Calculated properties

formula  symmetry  functional  electrons per atom (filled shells, La 5d)  band centre from the Fermi level (filled shells, La 5d) [eV]  electrons per atom (filled shells, La 4f)  band centre from the Fermi level (filled shells, La 4f) [eV]  electrons per atom (filled shells, Mn 3d)  band centre from the Fermi level (filled shells, Mn 3d) [eV]
Rh3MnLa2Ge4  P-4m2, no. 115  DFT-r2SCAN  2.1  -2.54  0.2  -1.73  5.5  -3.09